At the MACE-MPA-0 (machine-learned potential) level, MgCu3O4 in Pm-3m (remark: doubtful: the cell and its end members may not have kept one structure) shows an energy of mixing from MgO and CuO in the Fm-3m structure of -20.29 meV/atom.
According to PBEsol+D3, Mg$_{3}$CuO$_{4}$ in Pm$\bar{3}$m (remark: doubtful: it includes the strain energy of another functional's geometry) has an energy of mixing from MgO and CuO in the Fm-3m structure of -22.78 meV/atom.